formula  symmetry  system  functional  remark  relaxation energy (charge +2, from the geometry of charge +1) [eV]
4H-SiC  P63mc  As on Si's site next to interstitial H, on the hexagonal site of Si, net spin 0 μB at charge +2 and 1 μB at charge +1, in a metastable form at charge +1  r2SCAN  a lower electronic state was found; one charge is never the lowest (negative U); the pair isn't bound at some charges; such values missed their lab check  2.37